Compound; Space group; System; observed; Method; Remark; Result
MgZrAuPd intermetallic; #216; -; -; HSE06 hybrid DFT; -; "density of states within about 0.2 eV of the Fermi level 0.539 states/eV per atom; mean Fermi velocity 6.389 10⁵ m/s; shear modulus (Hill average) 31.96 GPa; Young's modulus (Hill average) 88.42 GPa; elastic constant C11 160.5 GPa; elastic constant C12 109.2 GPa"
Nb2AlC (niobium aluminum carbide); #160; -; -; r2SCAN meta-GGA; -; "density of states within about 0.2 eV of the Fermi level 0.365 states/eV per atom; mean Fermi velocity 5.225 10⁵ m/s; Drude plasma energy (mean over directions) 4.849 eV; Drude plasma energy (in the basal plane) 5.700 eV; Drude plasma energy (along c) 2.357 eV; resistivity times mean free path, ρλ (mean over directions) 13.23 10⁻¹⁶ Ω m²"
PdAu2Zn intermetallic; #119; on the lattice of NiAu2Zn; -; MACE-MPA-0 (machine-learned potential); -; lowest optical phonon at the zone centre (negative if imaginary) 96.23 cm⁻¹
Y2CoPtB (yttrium cobalt platinum boride); #123; -; -; MACE-MPA-0 (machine-learned potential); -; formation energy -0.5 eV/atom
FeGaGe (iron gallium germanide); #216; -; -; LDA (VWN); -; "density of states within about 0.2 eV of the Fermi level 0.844 states/eV per atom; mean Fermi velocity 4.249 10⁵ m/s"
L12 Ni3Mn; Pm-3m; on the lattice of Ni3Pd; unstrained Ni3Mn (Cu3Au type (L1_2), Pm-3m): saturation moment per atom = 1.02 μB; DFT-LDA; -; net magnetic moment 1.1 μB/atom
YGa2Si2; C2/m; -; -; HSE06 hybrid DFT; doubtful: it includes the strain energy of another functional's geometry; formation energy -0.2 eV/atom
SnAg2GeTe4; #42; -; -; PET-OMat-S (machine-learned potential); without LO-TO splitting; highest zone-center phonon frequency 202 cm-1
Hf3TiRh4As4; P-43m; -; -; DFT (PBEsol); -; "hole mass (harmonic mean over directions) 0.345 m_e; shear modulus (Hill average) 60.67 GPa; Young's modulus (Hill average) 162.4 GPa; highest zone-centre vibration of the computed cell 258.7 cm⁻¹; energy of mixing from TiRhAs and HfRhAs in the F-43m structure 6.056 meV/atom; Poisson's ratio (Hill average) 0.339"
K2C4N4IBr; #12; -; -; AM05; -; highest zone-centre vibration of the computed cell 2110 cm⁻¹
MoNbS3Se; #156; -0.75% uniaxial strain along [11-20]; -; r²SCAN+D3(BJ); without LO-TO splitting; highest zone-center phonon frequency 428 cm-1
Ca3W2O9 (calcium tungsten oxide); #166; -; -; SOGGA; -; volume 12 Å³/atom
Zn5CdS4Se2; #156; -; -; r²SCAN+rVV10; doubtful: it includes the strain energy of another functional's geometry; formation energy -0.9 eV/atom
CuCoS2; P21/m; -; -; SCAN; doubtful: it includes the strain energy of another functional's geometry; formation energy -0.5 eV/atom
In3P2As; P3m1; -; -; PET-OMAD-S (machine-learned potential); -; formation energy -0.2 eV/atom
Zn3CoN (zinc cobalt nitride); #123; -; -; HSE06 hybrid DFT; -; largest spin moment on one atom 1.276 μB
PdAuIn2; P4/mmm; -; -; DFT-LDA; -; formation energy -0.3 eV/atom
LiBa2AgAs2 (lithium barium silver arsenide); #187; -; -; DFT-LDA; -; volume 26 Å³/atom
InAgC4N4; #215; -; -; r2SCAN meta-GGA; -; "lowest optical phonon at the zone centre (negative if imaginary) 23.36 cm⁻¹; mean electronic relative permittivity 2.177; long-wavelength refractive index (mean over directions) 1.476; birefringence (extraordinary less ordinary index) 0.000"
Zn7HgS6Te2; #156; -; -; DFT (PBEsol); -; formation energy -0.6 eV/atom
AlGa2InSb2As2; #8; -3% uniaxial strain along [001]; -; DFT-LDA; -; "energy relative to the unstrained cell 6.769 meV/atom; uniaxial stress, positive in tension -2.706 GPa"
MgHf3N4 (magnesium hafnium nitride); #221; -; -; HSE06 hybrid DFT; -; formation energy -1.7 eV/atom
Zn3Cd3SeTe5; #156; +1% uniaxial strain along [0001]; -; r2SCAN meta-GGA; without LO-TO splitting; highest zone-center phonon frequency 215 cm-1
HfCuZn4 intermetallic; #191; -; -; HSE06 hybrid DFT; -; density of states within about 0.2 eV of the Fermi level 0.329 states/eV per atom
K2TlInI4 (potassium thallium indium iodide); #10; -; -; DFT (PBEsol); -; volume 42 Å³/atom
Ag4ICl3; #221; -; -; PET-OMAD-S (machine-learned potential); -; formation energy -0.4 eV/atom
Mg2HgZn2Te5 (magnesium mercury zinc telluride); #160; -; -; MN12-SX; -; calculated smallest direct gap 1.399 eV
Sr2Cd3O5; Cmmm; -; -; r2SCAN meta-GGA; without LO-TO splitting; highest zone-center phonon frequency 586 cm-1
Zn5S2Se2Te; R3m; -; -; HSE06 hybrid DFT; -; calculated smallest direct gap 1.239 eV
BaPtSb2; P2/m; on the lattice of BaPtAs2; -; r2SCAN meta-GGA; doubtful: two programs disagree under PBEsol; "Drude plasma energy (mean over directions) 3.039 eV; resistivity times mean free path, ρλ (mean over directions) 46.21 10⁻¹⁶ Ω m²"
ZrHfN2O; #107; +1.5% uniaxial strain along [110]; -; DFT (PBEsol); -; volume 18 Å³/atom
InAlSe2Te; Cm; +0.8% biaxial strain in the (001) plane; -; HSE06+D3(BJ); -; "energy relative to the unstrained cell 1.218 meV/atom; mean in-plane stress, positive in tension 0.999 GPa"